With HISS, we obtain for a thin (11-20)-oriented layer of vanadium aluminum carbide (slab thickness of about 7 Å, indexed in the ordered cell, Al atoms nearest the surface replaced with Si) a workfunction of 3.8 eV.
Calculations on Mg3 S4 Zn1 (space group Fmm2, no. 42) with HSE06 yield a mass per unit volume of 2.521 g/cm3, an average nearest-neighbor distance of 2.395 Å and a mean interatomic distance between zinc and its 4 nearest neighbouring atoms of 2.366 Å.
With HSE06+D3, we obtain for a sheet of GaSeF (space group Pnnm) (2 layers) an average nearest-neighbor distance of 1.990 Å, an out-of-plane distance between the outermost atoms of 10.28 Å and an average spacing between adjacent layers of 6.058 Å.
With LDA, we obtain for Al substituting for Zn (site 2 of 2) in Cd2ZnTe3 (space group P1) (1 in 4) (remark: doubtful: it includes the strain energy of another functional's geometry) a substitution energy E_sub of 0.8 eV.
With PET-OMat-S (machine-learned potential), we obtain for MoNiP (space group Pnma) (remark: without LO-TO splitting) a highest optical phonon frequency at Γ of 388 cm⁻¹.
With r²SCAN, we obtain for the (110) surface of Heusler ZrNi2Ga (space group Fm-3m) (10.7 Å film) an average nearest-neighbor distance of 2.543 Å, a film thickness (nucleus to nucleus) of 8.839 Å and a shortest interatomic distance of 2.491 Å.
Calculations on the Co1 Ga1 Ir1 Sc1(110) surface (space group F-43m, no. 216) (10.7 Å thick) with GGA-PBEsol yield a workfunction of 4.2 eV.
Calculations on Br1 Cl2 Li1 Mg1 (space group P2₁/m, no. 11) with HSE06 yield a cell volume per atom of 23 A^3/atom.
With r²SCAN+rVV10, we obtain for nickel replacing platinum in Al3 Au1 Pt2 Zr3 (space group P31m, no. 157) (substituted fraction x = 1/6) an electronic density of states near the Fermi level (within about 0.4 eV) of 0.488 states/eV per atom.
With r²SCAN, we obtain for platinum replacing copper in Cu1 Ir1 Mo6 (space group Pm-3, no. 200) (substituted fraction x = 1/4) an electronic density of states near the Fermi level (within about 0.4 eV) of 0.959 states/eV per atom.
Calculations on FePtPdNi5 (space group Amm2) with r²SCAN (remark: doubtful: the average over energy may be far from the value at the Fermi level itself, and can even change the other way) yield a spin polarization around the Fermi energy of -67.91 %.
With r²SCAN-L, we obtain for Ni2 P3 V1 (space group Pmc2₁, no. 26) (remark: doubtful: it includes the strain energy of another functional's geometry) a heat of formation of -0.5 eV per atom.
Calculations on the (110) surface of VP (space group I41md) (13.3 Å film) with r²SCAN yield a workfunction of 4.2 eV.
With r²SCAN, we obtain for the La5 N1 S4(100) surface (space group I4/mmm, no. 139) (8.1 Å thick) a theoretical E_gap of 0.0 eV.
Calculations on a neutral S-on-Mo antisite (next to 4 S and 2 Se) in Nb2Mo3S7Se3 (space group Cm) (45-atom cell, from the pure elements) with HSE06+D3(BJ) (remark: doubtful: it includes the strain energy of another functional's geometry) yield a defect formation enthalpy ΔHf of 5.5 eV.
With HSE12+SOC, we obtain for the Pb3 S1 Se3 Sn1(010) surface (space group Cm, no. 8) (8.5 Å thick) an ionization potential of 5.0 eV.
Calculations on Ca1 O4 Tl2 (space group Cmcm, no. 63) with HSE06 yield a theoretical largest eigenvalue gap in the neighborhood of the Fermi level of 1.033 eV and a theoretical E_gap (HOMO-LUMO) of 1.033 eV.
With HSE06, we obtain for antimony replacing selenium (next to 1 Ta and 2 W) in a sheet of S2 Se2 Ta1 W1 (substituted fraction x = 1/12) (remark: doubtful: it includes the strain energy of another functional's geometry) a substitution energy E_sub of 2.0 eV.
With HSE06, we obtain for In2SbTe (space group P4/mmm) (remark: doubtful: it includes the strain energy of another functional's geometry) a heat of formation of -0.2 eV per atom.
Calculations on Pt1 S1 Se1 (space group P3m1, no. 156) with rVV10 yield an electronic density of states near the Fermi level (within about 0.4 eV) of 0.146 states/eV per atom.
Calculations on a neutral In interstitial in In2AlAsSb2 (space group I-4m2) (30-atom cell, from the pure elements) with rMS-RPBEl (remark: doubtful: it includes the strain energy of another functional's geometry) yield a defect formation enthalpy ΔHf of 2.1 eV.
With HISS, we obtain for Pd1 Pt3 Te8 (space group C2/m, no. 12) an electronic density of states near the Fermi level (within about 0.4 eV) of 0.274 states/eV per atom.
With MS-PBEl, we obtain for scandium replacing palladium in L12 Pd₃Sn (substituted fraction x = 1/24) (remark: doubtful: it includes the strain energy of another functional's geometry) a substitution energy E_sub of -1.2 eV.
Calculations on molybdenum replacing niobium (next to 8 Nb) in Nb3 Ru1 (space group Fm-3m, no. 225) (substituted fraction x = 1/24) with HSE06 yield a substitution energy E_sub of -0.4 eV.